[r²SCAN+rVV10] cubic TaC: formation energy = -0.72 eV/atom; vs expt.: formation enthalpy = -144.7 kJ/mol (298 K)
[r²SCAN] Zr6ZnTl in Pm-3: formation energy = -0.15 eV/atom
[r²SCAN] strontium magnesium silicide (SrMg5Si2) in Immm, orthorhombic: formation energy = -0.22 eV/atom
[r²SCAN] ordered Ba0.5Sr0.5Pb3 in R3m, rhombohedral: formation energy = -0.47 eV/atom
[r²SCAN] hafnium sulfide (Hf3S) in Cmcm, orthorhombic: formation energy = -0.78 eV/atom
[r²SCAN] strontium zirconium oxide (SrZrO3) in Pnma, orthorhombic: formation energy = -3.59 eV/atom; vs expt.: formation enthalpy = -1778.2 kJ/mol (298 K)
[r²SCAN] strontium copper sulfide (SrCu2S2) in I41/amd, tetragonal: formation energy = -1.08 eV/atom
[r²SCAN] orthorhombic perovskite YScO3: formation energy = -3.85 eV/atom
[r²SCAN+rVV10] tantalum niobium telluride (Ta2NbTe6) in C2/m, monoclinic: formation energy = -0.47 eV/atom
[r²SCAN] Ni-Sn compound Ni3Sn in P63/mmc, hexagonal: formation energy = -0.13 eV/atom; vs expt.: formation enthalpy = -99.6 kJ/mol (LT, 298 K, nominal composition Ni0.74Sn0.26, tin solution calorimetry)
[r²SCAN] Zr-Mo-Pd compound Zr2MoPd in Fm-3m, cubic: formation energy = -0.35 eV/atom
[r²SCAN] titanium nitride (Ti3N) in R-3c, rhombohedral: formation energy = -1.07 eV/atom
[r²SCAN] Ca4OSe3 in Pmn21, orthorhombic: formation energy = -2.33 eV/atom
[r²SCAN+rVV10] aluminum arsenide (AlAs): formation energy = -0.61 eV/atom; vs expt.: formation enthalpy = -116.3 kJ/mol (zincblende, 300 K)
[r²SCAN+rVV10] Co-Be compound CoBe3 in I4/mmm, tetragonal: formation energy = -0.22 eV/atom
[r²SCAN] Mg2Si2AsP3 in C2, monoclinic: formation energy = -0.50 eV/atom
[r²SCAN] Pd7AuAs2 in I4/mmm: formation energy = -0.29 eV/atom
[r²SCAN+rVV10] Sb10Se3 in R-3m: formation energy = -0.09 eV/atom
[r²SCAN+rVV10] magnesium zinc sulfide (MgZn2S3) in Cmc21, orthorhombic: formation energy = -1.19 eV/atom
[r²SCAN+rVV10] Sc5GeTe4 in I4/m, tetragonal: formation energy = -1.29 eV/atom
[r²SCAN] SrPo in Fm-3m: formation energy = -1.77 eV/atom
[r²SCAN] Ta-Os compound TaOs in Pmma, orthorhombic: formation energy = -0.36 eV/atom
[r²SCAN] AgBC4N4 in P-43m, cubic: formation energy = 0.30 eV/atom
[r²SCAN] CuGa3As2Se2 in P-4m2, tetragonal: formation energy = -0.50 eV/atom